Ag$_{3}$As$_{8}$AuIn$_{4}$ (P-1, no. 2) by DFT (PBEsol) => mean Ag–neighbor distance (6 nearest neighbors) 2.741 Å
Ba4CuAgO8 (Cmmm) by DFT (r2SCAN) => mean Ag–neighbor distance (6 nearest neighbors) 2.079 Å
AgBa$_{2}$CuF$_{12}$Ni$_{2}$ (C2, no. 5) by DFT (PBEsol) => mean Ag–neighbor distance (6 nearest neighbors) 2.289 Å, mean Cu–neighbor distance (6 nearest neighbors) 2.045 Å
AgAl$_{4}$Ba$_{2}$Mg (C2/m, no. 12) by DFT (r2SCAN) => mean Ag–neighbor distance (6 nearest neighbors) 2.666 Å, mean Mg–neighbor distance (6 nearest neighbors) 2.799 Å